Calculated properties

As1 Nb2 Si3 (Cmcm, orthorhombic) / DFT (r2SCAN) / crystallographic density D_x 6.12 g/cm^3 / energy above the lowest-energy combination of other phases 67 meV per atom / cohesive energy 5.47 eV/atom / electronic density of states at the Fermi level N(E_F) 0.29 per eV per atom
thorium disulphide (P-3m1, trigonal) / r2SCAN+D4 / formation energy from the elements -2.2 eV/atom; vs lab value: ThS2 (Pnma): formation enthalpy = -626.3 kJ/mol (298 K)